Computed values

* zinc-blende gallium arsenide, vanadium at the gallium position, charge -1, spin 3/2, about C3v symmetry, nucleus: As with 4 Ga at 2.44 to 2.45 Å, 6.31 Å from the atom with the most spin, mean of 3 alike: r2SCAN on HSE06 geometries (remark: the isotropic part lacks core polarization; in a test radical the isotropic part was over 25% off the all-electron value) isotropic part of the ⁷⁵As hyperfine interaction 23.6 MHz, ⁷⁵As anisotropic hyperfine constant b (A∥ = a + 2b) 1.06 MHz